First-principles data

According to SevenNet-l3i5 (machine-learned potential), Ba2SnPbO6 (P4/mmm) (1 + 1 superlattice) has a formation enthalpy of -1.93 eV atom⁻¹.

According to GGA-PBEsol, Ta2RhAuCo2Cd2 (P-4m2) (1 + 1 superlattice) has an average DOS within approximately ±0.4 eV of the Fermi level of 0.642 states/eV per atom, a degree of spin polarisation around EF of -2.07 % and a largest on-site spin moment of 0.913 μB.

According to DFT-LDA, ordered Zr0.5Ti0.5Al3 (I4mm) (1 + 1 superlattice) has an incompressibility of 114 GPa.

According to DFT-LDA, Cs3Rb3TeSe5 (P31m) (1 + 1 superlattice) has a cell volume per atom of 38.1 Å³ per atom.